Within harmonic transition-state theory on RPBE//rev-vdW-DF2, SiH2I2* dissociation to SiH2I* + I* on the (112) face of Si-terminated tetragonal WSi2 carrying 9.6 CO per nm² (slab area 1.24 × 10⁻¹⁴ cm² per cell) (remark: the layer has a lower arrangement that the search missed; the barrier may be too high, as the path starts above the reactants' lowest state; the surface itself rearranges; counts from the reactant's rearranged layer; the top may be too high, as its layer is in a higher form than the reactant's; the search may have missed a lower arrangement of the layer; may include a further rebuilding of the surface; the layer is metastable; only an estimate, as no saddle converged) is found to have a log10 of the unblocked reaction probability per gas-surface encounter at 300 °C (no blocking by the layer) of -20.6.

the reaction Ni(CH3NC(CH3)NCH2)(Me-amd)* → Ni(Me-amd)* + CH3NC(CH3)NCH2* on Al-terminated NiAl(100) (Me-amd: N,N'-dimethylacetamidinate) was studied in rev-vdW-DF2 (remark: an earlier saddle may be higher), where its TS Ni···C distance (bond cleavage) equals 2.50 angstrom, its imaginary frequency of the transition state (magnitude, rigid slab) equals 198 cm^-1, its net QTAIM charge on the adsorbate in the transition state equals -5.57 e and its ΔE_ZPE‡ for the forward reaction equals -0.07 eV.

thermal ALD of Rh on Rh(111) using RhH(PF3)4 and CH3CH(CH3)OH (doses: 10 Pa for 2 s then 100 Pa for 10 s, with 5 s purges) was studied in a mean-field microkinetic model on optB88-vdW//rev-vdW-DF2 (worse than guessing on published processes) (remark: this model missed its lab check; unlimited, CVD-like growth from an endless supply of gas, with solid C favoured; not yet steady), where its net growth per cycle (GPC) of Rh at 100 °C equals 0.19 atoms/nm².

gaseous GeF4(thf) (name: tetrafluoro(tetrahydrofuran)germanium) was studied in G0W0@ωB97X-D3(BJ)//ωB97X-D3(BJ), where its binding energy of occupied level 7, counted from the highest, with levels of like energy grouped equals 14.8 eV, its binding energy of occupied level 8, counted from the highest, with levels of like energy grouped equals 15.3 eV, its binding energy of occupied level 9, counted from the highest, with levels of like energy grouped equals 15.3 eV, its binding energy of occupied level 10, counted from the highest, with levels of like energy grouped equals 15.6 eV, its binding energy of occupied level 11, counted from the highest, with levels of like energy grouped equals 16.1 eV and its binding energy of occupied level 12, counted from the highest, with levels of like energy grouped equals 16.2 eV.